Simulation summary

gallium nitride, F–F complex (FN–FN), charge +1, spin 1/2, about C1 symmetry, nucleus: Ga with 3 N at 1.93 to 1.96 Å, 3.09 Å from the atom with the most spin by HSE06 hybrid DFT (remark: this charge is never the stable one; the isotropic part lacks core polarization) → gallium-69 contact hyperfine constant 535 MHz, ⁶⁹Ga anisotropic hyperfine parameter b (A∥ = a + 2b) 29.1 MHz